Task: estimate the PBE result for L12 ScAl3.
Answer: unit cell dimension a 4.106 angstrom, theoretical density 3.019 g/cm3 and mean nearest-neighbour distance 2.904 angstrom
In experiments on ScAl3 (Pm-3m), a = 4.104 Å (cubic) and the density is 3.032 g/cm³ (X-ray density).

Q: What does PBE give for tetragonal Pt2CuAl6 in I4/mmm (biaxially strained by +0.75% in the (001) plane)?
A: The unit cell dimension a is 4.191 angstrom, the cell length c is 17.62 angstrom, the theoretical density is 6.605 g/cm3, the mean nearest-neighbour distance is 2.550 angstrom, the shortest Cu–X distance (X in the first shell) is 2.530 angstrom and the longest Cu–neighbour distance in the first coordination sphere is 2.530 angstrom.